[r2SCAN+rVV10] polar o-phase (Pca21) ZrO₂ (001) film with 6 layers of metal ions and vacuum on both sides, polar axis c, at +3% biaxial strain, bare, faces named by its polarization as cut (remark: not checked against measurements; the film left that phase as it relaxed, and what it became depends on the search): excess stress per surface in the direction of the 5.21 Å cell edge (positive values tensile) = -7.12 N/m, excess stress per surface transverse to the 5.21 Å cell edge (positive values tensile) = -3.08 N/m, absolute in-plane excess shear stress per surface parallel to the 5.21 Å cell edge = 0.01 N/m